{"formula": "Cd1 Mo1 W8", "sg": "No. 12", "xc": "DFT (r2SCAN)", "formation energy [eV/atom]": 0.1}
{"formula": "chalcopyrite LiGaTe₂ (101) surface", "xc": "r2SCAN+rVV10", "surface energy [J/m2]": 0.5}
{"formula": "Ga3Te2S", "sg": "Cmcm", "xc": "optB86b-vdW", "formation energy [eV/atom]": -0.4}
{"formula": "In3 Se7 W2", "sg": "No. 174", "xc": "vdW-DF3-opt2", "formation energy [eV/atom]": -0.5}
{"formula": "B2 Os1 V2 (001) surface", "sg": "No. 59", "xc": "RPBE", "adsorption energy of whole N2 in RPBE [eV]": -0.86}
{"formula": "Ac1 H2 La1 N2 Na2 O2", "sg": "No. 12", "xc": "PBE0", "magnetic moment [μB/atom]": 0.0}
{"formula": "Hf3 Li18 N17 Sc1 Zr5", "sg": "No. 1", "xc": "DFT (r2SCAN)", "volume [Å³/atom]": 10}
{"formula": "As1 O1 Sm1 Zn1", "sg": "No. 166", "xc": "HSEsol", "formation energy [eV/atom]": -2.0}
{"formula": "N4 Ta3 Ti1", "sg": "No. 187", "xc": "DFT (r2SCAN)", "bulk modulus [GPa]": 330}
{"formula": "C1 Zr3 (0001) surface", "sg": "No. 166", "xc": "DFT (r2SCAN)", "adsorption energy of F by r2SCAN [eV]": -3.36}
{"formula": "Ni5 Si3", "sg": "No. 59", "xc": "DFT (r2SCAN)", "formation energy [eV/atom]": -0.5}
{"formula": "Au1 C2 Nb2 S1 Ta1", "sg": "No. 160", "xc": "DFT (r2SCAN)", "shear modulus [GPa]": 84, "Young's modulus [GPa]": 220}
{"formula": "ordered MoGe₁.₅Si₀.₅", "sg": "No. 99", "xc": "DFT (r2SCAN)", "density [g/cm³]": 8.29, "energy above competing phases [meV/atom]": 55, "cohesive energy [eV/atom]": 4.77, "states at Fermi level [per eV per atom]": 0.09}
{"formula": "Br2 Cd2 Sb1", "sg": "No. 14", "xc": "DFT (r2SCAN)", "bulk modulus [GPa]": 25}
{"formula": "KAgY2F8", "sg": "P21/m", "xc": "DFT (r2SCAN)", "volume [Å³/atom]": 13}
{"formula": "Cs1 Ta1 Te3", "sg": "No. 194", "xc": "r2SCAN+rVV10", "volume [Å³/atom]": 36}
{"formula": "Cl1 Ga1 Hg1 S2", "sg": "No. 36", "xc": "r2SCAN+rVV10", "formation energy [eV/atom]": -0.7}
{"formula": "Ag2 B1 Ga1 O4 (110) surface", "sg": "No. 82", "xc": "DFT (r2SCAN)", "surface energy [J/m2]": 1.0}
{"formula": "Fe5O8", "sg": "C2/m", "xc": "r2SCAN+U", "magnetic moment [μB/atom]": 0.3}
{"formula": "Ge2 K2 O5 (001) surface", "sg": "No. 14", "xc": "DFT (r2SCAN)", "surface energy [J/m2]": 0.3}
{"formula": "Ni4Rh", "sg": "I4/m", "case": "interstitial H", "xc": "DFT (r2SCAN)", "change of the cell's net moment with one H atom added [μB]": -0.59, "net moment lost on adding one H atom [μB]": 0.59}
{"formula": "Ba7Sr16MgFe16N32", "sg": "P1", "xc": "DFT (r2SCAN)", "formation energy [eV/atom]": -0.7}
{"formula": "As4 K4 Mg2 Si1", "sg": "No. 121", "xc": "r2SCAN+rVV10", "density [g/cm³]": 2.93, "energy above competing phases [meV/atom]": 48, "cohesive energy [eV/atom]": 2.90}
{"formula": "Al4 Co1 Fe3", "sg": "No. 123", "xc": "DFT (r2SCAN)", "formation energy [eV/atom]": -0.3}
{"formula": "Al2 Ge1 Ti1", "sg": "No. 139", "xc": "DFT (r2SCAN)", "density [g/cm³]": 4.68, "energy above competing phases [meV/atom]": 26, "cohesive energy [eV/atom]": 4.32, "states at Fermi level [per eV per atom]": 0.44}
{"formula": "Hf3GaSi2", "sg": "Cmcm", "xc": "DFT (r2SCAN)", "volume [Å³/atom]": 17}
{"formula": "Al2 In4 P8 Si1 Zn1", "sg": "No. 3", "xc": "derived from HSE06, and from the study of doping limits (r2SCAN+rVV10, against HSE06's band edges)", "span between the two doping limits [eV]": 0.70}
{"formula": "B2 C33 O1 Si36", "sg": "No. 157", "xc": "DFT (r2SCAN)", "volume [Å³/atom]": 10}
{"formula": "Al1 Au2 Sc1", "sg": "No. 194", "xc": "DFT (r2SCAN)", "shear modulus [GPa]": 57, "Young's modulus [GPa]": 148}
{"formula": "Co3 Ru1 (101̄0) surface", "sg": "No. 187", "xc": "DFT (r2SCAN)", "surface energy [J/m2]": 2.3}
{"formula": "Br4 Ge1 Rb2 (010) surface", "sg": "No. 62", "xc": "DFT (r2SCAN)", "surface energy [J/m2]": 0.1}
{"formula": "H9 La1 Sr3", "sg": "No. 51", "xc": "DFT (r2SCAN)", "electronic permittivity by r2SCAN": 4.35}